| Formula | System | Method | Remark | log10 of the uptake rate ratio of Ru(0001) to HfO2 at 250 °C | log10 of the uptake rate ratio of Ru(0001) to HfO2 at 350 °C |
|---|---|---|---|---|---|
| clean Ru(0001) vs. amorphous HfO2 with 6.7 OH/nm² | initial uptake of (cyclopentadienyl)tris(dimethylamido)hafnium after the inhibitor 1,3-dimethylimidazol-2-ylidene (100 Pa; a full layer wherever it stays), 10 Pa precursor partial pressure | transition-state theory on rev-vdW-DF2//r2SCAN+rVV10 (no better than guessing on published processes) | this method missed its lab check on sticking probabilities; first steps on ideal surfaces, not a film's selectivity; one patch of a glass that a learned potential made; this approach missed its lab check on selectivity; uptake on Ru(0001) may be too low | -41.9 | -36.6 |